First-principles data

- cubic zinc-blende ZnS with 41.7% of the cations substituted by Cd, stress-free, one quasi-random Zn28Cd20S48 cell: GGA-PBEsol (remark: the same calculation in HSE06 missed its lab check) calculated band gap (counting any defect levels) 1.51 eV
- Ga-substituted Pbca ZrO$_{2}$ (antipolar orthorhombic), Ga/(all cations) = 6.25%, compensating O vacancy site fraction = 1.56%, clamped to the polar phase's (111) plane at +1% biaxial strain, in its own lowest orientation, one quasi-random Zr30Ga2O63 cell: HSE06 on r2SCAN+rVV10 geometries (remark: not checked against measurements) calculated band gap (counting any defect levels) 5.27 eV
- (Al, W):HfO$_{2}$, antipolar orthorhombic Pbca, Al/(all cations) = 12.5%, W/(all cations) = 6.25%, stress-free, one quasi-random Hf26Al4W2O64 cell: HSE06 on r2SCAN+rVV10 geometries (remark: not checked against measurements) calculated band gap (counting any defect levels) 3.71 eV
- GaSe(1L)/Al$_{2}$Se$_{3}$(1L) stack (polar Al$_{2}$Se$_{3}$, α-In$_{2}$Se$_{3}$ prototype), 1×1 on 1×1 cells, the polar layer strained to fit, the polar layer's dipole towards GaSe, which lies on its fourfold side: r2SCAN+rVV10 (remark: not checked against measurements) calculated band gap 1.45 eV
- Pca2₁ HfO$_{2}$ with Mg on 3.12% and Ta on 6.25% of the cation sites, stress-free, one quasi-random Hf29Ta2MgO64 cell, uniform polarization reversal through the tetragonal structure: HSE06 on r2SCAN+rVV10 geometries calculated band gap (at the transition state) 5.56 eV
- HfO$_{2}$ (Pca2₁) doped with Ce at 12.5% of the cation sublattice, clamped to the polar phase's (111) plane at 0% biaxial strain, in its own lowest orientation, one quasi-random Hf28Ce4O64 cell: HSE06 on r2SCAN+rVV10 geometries (remark: not checked against measurements) calculated band gap (counting any defect levels) 3.88 eV
- Se-substituted polar orthorhombic HfO$_{2}$ (Pca2_1) with Se on 1.56% of the anion sites, stress-free, Hf32O63Se cell, uniform polarization reversal through the tetragonal structure: HSE06 on r2SCAN+rVV10 geometries (remark: the tetragonal structure is no minimum here, so the path may pass by others) calculated band gap (at the transition state) 4.83 eV
- monoclinic (P21/c) ZrO2 with Lu on 6.25% of the cation sites and compensating vacancies on 1.56% of the O sites, clamped to the polar phase's (001) plane at +2% biaxial strain, in its own lowest orientation, one quasi-random Zr30Lu2O63 cell: DFT-LDA (remark: not checked against measurements) calculated band gap (counting any defect levels) 3.42 eV
- La-substituted Pbca HfO$_{2}$ (antipolar orthorhombic), La/(all cations) = 6.25%, compensating O vacancy site fraction = 1.56%, clamped to the polar phase's (111) plane at 0% biaxial strain, in its own lowest orientation, one quasi-random Hf30La2O63 cell: DFT-LDA (remark: not checked against measurements) calculated band gap (counting any defect levels) 3.60 eV
- an α-In2Se3-type monolayer of In2S2Se (S-In-S-In-Se from the bottom), relaxed from a polar start, fourfold metal below and sixfold above: HSE06 on r2SCAN+rVV10 geometries (remark: not checked against measurements; another form is lower than the polar one) calculated band gap 1.28 eV
- wurtzite GaN alloyed with Zn and Ti at 16.7% and 16.7% of the cation sites, respectively, (0001) film at -2% biaxial strain, one quasi-random Ga32Zn8Ti8N48 cell: HSE06 on r2SCAN+rVV10 geometries (remark: this method missed its lab check) calculated band gap (counting any defect levels) 2.33 eV
- wurtzite AlN alloyed with Ca and Zr at 8.33% and 8.33% of the cation sites, respectively, (0001) film at +1% biaxial strain, one quasi-random Al40Ca4Zr4N48 cell: DFT-LDA (remark: the same calculation in HSE06 missed its lab check) calculated band gap (counting any defect levels) 2.24 eV
- wurtzite GaN with Be on 16.7% of the cation sites and Hf on 16.7% of the cation sites, stress-free, one quasi-random Ga32Be8Hf8N48 cell, uniform polarization reversal through the layered hexagonal structure: HSE06 on r2SCAN+rVV10 geometries calculated band gap (at the transition state) 2.37 eV
- HfSSe on HfS$_{2}$ with the S plane at the interface (S-Hf-Se upward), AbC AbC stacking, sites lettered from the bottom, anions in capitals, strained to a common lattice: rev-vdW-DF2 (remark: not checked against measurements) calculated band gap 0.51 eV
- Be-substituted Pbca HfO$_{2}$ (antipolar orthorhombic), Be/(all cations) = 3.12%, compensating O vacancy site fraction = 1.56%, clamped to the polar phase's (001) plane at +2% biaxial strain, in its own lowest orientation, one quasi-random Hf31BeO63 cell: GGA-PBEsol (remark: not checked against measurements) calculated band gap (counting any defect levels) 3.73 eV
- Ca-substituted Pbca Hf$_{0.5}$Zr$_{0.5}$O$_{2}$ (antipolar orthorhombic), Ca/(all cations) = 6.25%, compensating O vacancy site fraction = 3.12%, clamped to the polar phase's (001) plane at 0% biaxial strain, in its own lowest orientation, one quasi-random Hf15Zr15Ca2O62 cell: HSE06 on r2SCAN+rVV10 geometries (remark: not checked against measurements) calculated band gap (counting any defect levels) 5.27 eV
- zb-Zn$_{0.67}$Mg$_{0.33}$O:Ge with Ge on 4.17% of cation sites and compensating cation vacancies on 4.17%, stress-free, one quasi-random Zn28Mg16Ge2O48 cell: r2SCAN meta-GGA (remark: the same calculation in HSE06 missed its lab check) calculated band gap (counting any defect levels) 1.55 eV
- planar-constrained hexagonal h-AlN with 16.7% of the cations replaced by Ca and 16.7% by Hf, clamped to the wurtzite phase's (0001) plane at -2% biaxial strain, one quasi-random Al32Ca8Hf8N48 cell: HSE06 on r2SCAN+rVV10 geometries (remark: this method missed its lab check) calculated band gap (counting any defect levels) 2.60 eV
- wurtzite GaN with Ca on 4.17% of the cation sites and Ge on 4.17% of the cation sites, stress-free, one quasi-random Ga44Ca2Ge2N48 cell, uniform polarization reversal through the layered hexagonal structure: HSE06 on r2SCAN+rVV10 geometries calculated band gap (at the transition state) 2.55 eV
- PtS$_{2}$(1L)/Al$_{2}$Te$_{3}$(1L) stack (polar Al$_{2}$Te$_{3}$, α-In$_{2}$Se$_{3}$ prototype), 2×2 on √3×√3 cells, rotated by 30°, the polar layer strained to fit, the polar layer's dipole away from PtS2, which lies on its sixfold side: r2SCAN+rVV10 (remark: not checked against measurements) calculated band gap 1.12 eV
- Pca2₁ HfO$_{2}$ with Mg on 3.12% and W on 3.12% of the cation sites, stress-free, one quasi-random Hf30MgWO64 cell: r2SCAN meta-GGA (remark: not checked against measurements) calculated band gap (counting any defect levels) 2.78 eV
- planar-constrained hexagonal h-AlN with 25% of the cations replaced by Mg and 25% by Sn, stress-free, one quasi-random Al24Mg12Sn12N48 cell: r2SCAN+rVV10 (remark: the same calculation in HSE06 missed its lab check) calculated band gap (counting any defect levels) 1.16 eV
- rock-salt AlN co-doped with 8.33 at.% Sr and 8.33 at.% Zr (cation basis), stress-free, one quasi-random Al40Sr4Zr4N48 cell: HSE06 on r2SCAN+rVV10 geometries (remark: this method missed its lab check) calculated band gap (counting any defect levels) 3.22 eV
- wurtzite Al$_{0.75}$Sc$_{0.25}$N alloyed with Mg and Zr at 4.17% and 4.17% of the cation sites, respectively, stress-free, one quasi-random Al32Sc12Zr2Mg2N48 cell: HSE06 on r2SCAN+rVV10 geometries (remark: this method missed its lab check) calculated band gap (counting any defect levels) 4.17 eV